crystal  symmetry  case  theory  remark  result
Co₂Nb₃Ge₄  C2/m  -  r²SCAN  doubtful: it includes the strain energy of another functional's geometry  heat of formation -0.21 eV atom⁻¹
Nb₄Zn₃  P6/mmm  -  r2SCAN+rVV10  -  density of states within about 0.2 eV of the Fermi energy 0.472 states/eV per atom
NaSrSb  P6₃/mmc  [1-100] axis strained uniaxially by -0.5%  r²SCAN  -  calculated band gap 0.32 eV
CsLiZnTe₂  I-4m2  -  WC  -  electron effective mass 0.18 m_0
Mg₂Sn₂P₃As  C2  -  SCAN0  -  volume per atom 25.1 Å³ per atom
SiGeO₄  I-4  -  GGA-PBEsol  -  volume per atom 15.5 Å³ per atom
CaIr₂In₂  P2₁/m  -  r²SCAN  -  heat of formation -0.36 eV atom⁻¹
Ti6In2O  Fm-3m  -  DFT-LDA  doubtful: it includes the strain energy of another functional's geometry  heat of formation -0.87 eV atom⁻¹
ZrTeS4  P2/m  -  r2SCAN+rVV10  -  hole effective mass (harmonic mean over directions) 0.213 m_0
Mg₈SSe₇  P3m1  -3% (0001) biaxial strain  PET-OMat-S (machine-learned potential)  -  energy relative to the unstrained structure 11.95 meV per atom; average in-plane stress (σ_xx + σ_yy)/2 (tensile > 0) -2.449 GPa
InGaSSe  R3m  -0.8% biaxial strain in the (0001) plane  GW (G₀W₀@r2SCAN)  -  calculated minimum direct band gap 1.982 eV
MgBeCd2Te4  P3m1  -  GGA-PBEsol  -  heat of formation -0.41 eV atom⁻¹